DFT results

monoclinic Sc4SbTe4 (C2/m, monoclinic), neutral Te monovacancy (4-fold site), 27-atom simulation cell; hybrid DFT (HSE06); electronic DOS in a window of about ±0.4 eV centered on the Fermi energy: 0.378 states/eV per atom
Ti2VMo5N4 (Pmm2), neutral Ti-on-Mo antisite (site 1 of 5), 24-atom cell; DFT (LDA); electronic DOS in a window of about ±0.4 eV centered on the Fermi energy: 0.559 states/eV per atom
K2AuBr4 (P4/mmm); PBEsol+D3(BJ); electronic DOS in a window of about ±0.4 eV centered on the Fermi energy: 0.307 states/eV per atom
hexagonal PtCu6Zn (P-6m2, hexagonal); AM05; electronic DOS in a window of about ±0.4 eV centered on the Fermi energy: 0.348 states/eV per atom
monoclinic Zr6N5O (C2/m, monoclinic); hybrid DFT (HSE06); electronic DOS in a window of about ±0.4 eV centered on the Fermi energy: 0.298 states/eV per atom
HfAgZn (P-62m), neutral Ag vacancy (next to 2 Ag, 6 Hf and 3 Zn), 27-atom cell; DFT (r2SCAN); electronic DOS in a window of about ±0.4 eV centered on the Fermi energy: 0.636 states/eV per atom
LaCr6S8 (R-3), P substituting for S (3-fold site), 1 in 16; OFR2; electronic DOS in a window of about ±0.4 eV centered on the Fermi energy: 0.418 states/eV per atom
Y8C2Se3S (C2/m); DFT (r2SCAN); electronic DOS in a window of about ±0.4 eV centered on the Fermi energy: 0.515 states/eV per atom; enthalpy of mixing ΔH_mix from the Cmmm end members Y4CS2 and Y4CSe2: 3.241 meV atom⁻¹
hexagonal HfWRuC (P-6m2, hexagonal), Cr at the W position, 1 of 8 replaced; HSE12s; electronic DOS in a window of about ±0.4 eV centered on the Fermi energy: 0.443 states/eV per atom
rhombohedral HfNb3WC5 (R3m, rhombohedral), Ti at the Hf position, 1 of 4 replaced; r2SCAN-L (remark: doubtful: the cells may differ in a second way, such as a distortion that only some of them made, so their differences needn't come from the stated change); electronic DOS in a window of about ±0.4 eV centered on the Fermi energy: 0.343 states/eV per atom
trigonal Hf2Zr2TaSe10 (P-3m1, trigonal); r2SCAN+D3(BJ); electronic DOS in a window of about ±0.4 eV centered on the Fermi energy: 0.214 states/eV per atom
trigonal Ba3LaSn2O9 (P-3m1, trigonal), neutral O monovacancy (6-fold site), 30-atom simulation cell; r2SCAN+rVV10; electronic DOS in a window of about ±0.4 eV centered on the Fermi energy: 0.000 states/eV per atom
hexagonal YMn6Ga2Sn4 (P6/mmm, hexagonal), Pb at the Sn position (8-fold site), 1 of 12 replaced; DFT-PBEsol; electronic DOS in a window of about ±0.4 eV centered on the Fermi energy: 0.776 states/eV per atom; spin polarization near the Fermi level: -8.90 %; M_tot per cell: 37.79 Bohr magnetons; largest local magnetic moment (spin contribution): 2.332 Bohr magnetons
rhombohedral Au6CuIn3 (R-3, rhombohedral), Ga at the Au position (next to 5 Au, 1 Cu and 5 In), 1 of 24 replaced; DFT-PBEsol; electronic DOS in a window of about ±0.4 eV centered on the Fermi energy: 0.309 states/eV per atom
tetragonal MgPd14Sb (P4/mmm, tetragonal), Pt at the Pd position (site 1 of 5), 1 of 28 replaced; OFR2; electronic DOS in a window of about ±0.4 eV centered on the Fermi energy: 1.180 states/eV per atom
orthorhombic Ag11CuSn3Sb (Pmm2, orthorhombic), neutral antisite Sb on the Sn sublattice (next to 11 Ag and 1 Cu), 32-atom simulation cell; BEEF-vdW; electronic DOS in a window of about ±0.4 eV centered on the Fermi energy: 0.259 states/eV per atom